First-principles data

formula	space group	system	method	remark	result
ordered In0.5Ga0.5S	P-6m2	-	PBE+D3	-	C13 13.27 GPa; C33 46.21 GPa; C44 13.18 GPa
Y3Si6N11	P4bm	-	DFT-PBEsol	-	V/N 11.8 Å³ per atom
RbLiMgF4	P4/mmm	at 4 GPa	DFT (LDA)	doubtful	hole conductivity effective mass (directional harmonic mean) 2.286 mₑ
TaHf3N4	R-3m	at 1.5 GPa	CHGNet 0.3.0 (machine-learned potential)	-	V/N 11.3 Å³ per atom